titanium diselenide (R-3m, no. 166) by r2SCAN+rVV10 => reflectance (450 nm) 28 %, reflectance (550 nm) 29 %, reflectance (633 nm) 47 %, reflectance (650 nm) 50 %